Calculated properties

Interstitial Os (Os(i)) diffusion in hexagonal NTa in P-62m was studied in r2SCAN meta-GGA, where its q_Bader(Os) at the transition state equals -0.41 e, its transition-state osmium magnetic moment equals 0 μB, its transition-state relaxation volume equals 20.8 Å^3, its nearest osmium-nitrogen distance at the transition state equals 1.95 Å and its nearest osmium-tantalum distance at the transition state equals 2.21 Å.